We ran PBEsol on a neutral vacant hafnium site (Va_Hf) in orthorhombic CaHfO3 (supercell size: 40 atoms) and found that its calculated width of the largest electronic gap close to EF is 4.056 eV and its calculated E_LUMO − E_HOMO is 0.000 eV.
We ran HSE12s+SOC on the (100) surface of LaRhNiSnSb (P4/nmm) (6.6 Å film) and found that its electron work function is 3.97 eV.